First-principles data

Hg2Tl4Cl3F (C222, no. 21) / DFT-PBEsol (remark: doubtful: the cell and its end members may not have kept one structure) / energy of mixing from HgTl2F2 and HgTl2Cl2 in the I4/mmm structure: 25.88 meV/atom